O_i point defect near the interface of a-ZrO2 on a-SiO2, d = 0.4 Å into a-ZrO2 (interface 1), coordination 1 O + 1 Zr for charge +2 and 1 Si + 1 Zr for charge -2
functional: DFT-HSE06
remark: one site in one model; shallow levels aren't counted; includes a wider rearrangement of the stack
q(EF = E_VBM), a-ZrO2: 2 e
q at EF = E_CBM of amorphous ZrO2: -2 e